Computed values

| formula | symmetry | functional | mean interatomic distance between barium and its 6 nearest neighbouring atoms [Å] | mean interatomic distance between strontium and its 6 nearest neighbouring atoms [Å] |
|---|---|---|---|---|
| Cd4SrBaAs4 | C2/m, no. 12 | PBEsol | 3.231 | 3.198 |